Computed values

Within HISS, a S–Cl defect pair (S_{Si}–Cl_{i}) in c-elemental silicon (net spin 0 μB at charge +1 and 1 μB at charge 0) (remark: it has rearranged away from the named sites; such values missed their lab check) is found to have a reorganisation energy λ for q = +1, starting at the q = 0 equilibrium geometry of 0.46 eV. gaseous Zn(nPr) (name: propylzinc) was studied in binary-encounter-Bethe (BEB) theory on Hartree-Fock orbitals with an ωB97M-V threshold (remark: not checked against measurements), where its peak total electron-impact ionisation cross-section equals 11.5 Å² and its electron ionization (EI) cross-section peak energy equals 72 eV.